First-principles data

According to r2SCAN meta-GGA, Ba<sub>4</sub>Sb<sub>6</sub>O<sub>19</sub> [I4<sub>1</sub>/amd] has a formation energy of -2.1 eV per atom.
At the r2SCAN meta-GGA level, Y<sub>4</sub>ON<sub>3</sub> [Pm-3m] shows a formation energy of -2.3 eV per atom.
According to r2SCAN meta-GGA, SiTe (silicon monotelluride) [R3m] has a formation energy of 0.3 eV per atom.
According to r²SCAN+rVV10, ordered Sn<sub>0.75</sub>Si<sub>0.25</sub>Se [Pmc2<sub>1</sub>] has a formation energy of -0.4 eV per atom.
At the r²SCAN+rVV10 level, BeHgTe2 [I-42d] shows a formation energy of -0.3 eV per atom.
At the r2SCAN meta-GGA level, Fe<sub>3</sub>Cd<sub>2</sub>B [P4<sub>1</sub>32] shows a formation energy of 0.3 eV per atom.
According to r²SCAN+rVV10, Hf<sub>2</sub>CS<sub>2</sub> [P-3m1] has a formation energy of -1.4 eV per atom.
According to r2SCAN meta-GGA, Tm<sub>3</sub>Bi<sub>13</sub>O<sub>24</sub> [P1] has a formation energy of -1.8 eV per atom.
In the lab, LaPt (Cmcm) shows a formation enthalpy of -199 kJ/mol (298 K, high temperature calorimetry). At the r2SCAN meta-GGA level, LaPt [I4<sub>1</sub>/amd] shows a formation energy of -1.3 eV per atom.
According to r2SCAN meta-GGA, Y<sub>26</sub>Ni<sub>4</sub>Co<sub>9</sub>PdSi<sub>13</sub>I<sub>25</sub> [R3] has a formation energy of -1.2 eV per atom.
In experiments on Ca3Al2Si3O12 (Ia-3d), the formation enthalpy is -6640 kJ/mol (grossular, 298.15 K). According to r2SCAN meta-GGA, grossular (Ca<sub>3</sub>Al<sub>2</sub>Si<sub>3</sub>O<sub>12</sub>) has a formation energy of -3.3 eV per atom.
At the r2SCAN meta-GGA level, RuGe8Te2 [P-3m1] shows a formation energy of 0.0 eV per atom.
According to r2SCAN meta-GGA, AcF3 [P63/mmc] has a formation energy of -4.6 eV per atom.
According to r²SCAN+rVV10, Co<sub>4</sub>GaGeAs<sub>2</sub> [Pm] has a formation energy of -0.2 eV per atom.
At the r2SCAN meta-GGA level, La<sub>2</sub>Tl [Pnma] shows a formation energy of -0.4 eV per atom.
According to r²SCAN+rVV10, CoGaS<sub>3</sub> [R3m] has a formation energy of -0.6 eV per atom.
According to r2SCAN meta-GGA, Ti<sub>12</sub>Tl<sub>5</sub>C<sub>8</sub> [P-6m2] has a formation energy of -0.8 eV per atom.
According to r²SCAN+rVV10, Pr<sub>3</sub>RhTe<sub>4</sub> [I-42d] has a formation energy of -1.6 eV per atom.
At the DFT-LDA level, ScTiPd2Sn2 [P-4m2] shows a formation energy of -0.8 eV per atom.
At the r²SCAN+rVV10 level, MnIn<sub>14</sub>GeTe<sub>8</sub>Se<sub>16</sub> [Cm] shows a formation energy of -0.6 eV per atom.
According to r²SCAN+rVV10, CaMgCd2S4 [Pc] has a formation energy of -1.3 eV per atom.
At the HSE06 hybrid DFT level, Li<sub>2</sub>SrSiO<sub>4</sub> (lithium strontium orthosilicate) [I-42m] shows a formation energy of -2.8 eV per atom.
According to r2SCAN meta-GGA, NiSiP [P213] has a formation energy of -0.1 eV per atom.
According to r2SCAN meta-GGA, CaMg<sub>3</sub>S<sub>4</sub> [R-3m] has a formation energy of -1.8 eV per atom.
At the r2SCAN meta-GGA level, MnGa<sub>3</sub> [P4<sub>2</sub>/mnm] shows a formation energy of -0.1 eV per atom.
At the HSE06 hybrid DFT level, GeSi7 [I-42m] shows a formation energy of 0.0 eV per atom.
According to r²SCAN+rVV10, BeZnAsI [P3m1] has a formation energy of -0.2 eV per atom.
At the r²SCAN+rVV10 level, Na2Zr3As3S2 [I4/mmm] shows a formation energy of -1.3 eV per atom.
According to r2SCAN meta-GGA, LuPa<sub>3</sub>N<sub>4</sub> [Cmmm] has a formation energy of -1.8 eV per atom.
According to r2SCAN meta-GGA, GdGa<sub>18</sub>B<sub>5</sub>N<sub>24</sub> [P1] has a formation energy of -0.6 eV per atom.
According to r2SCAN meta-GGA, Sc<sub>2</sub>Hf<sub>5</sub>Nb<sub>3</sub>C<sub>10</sub> [C2/m] has a formation energy of -0.9 eV per atom.
At the r²SCAN+U level, Sr<sub>8</sub>MgV<sub>3</sub>O<sub>16</sub> [C2/m] shows a formation energy of -3.0 eV per atom.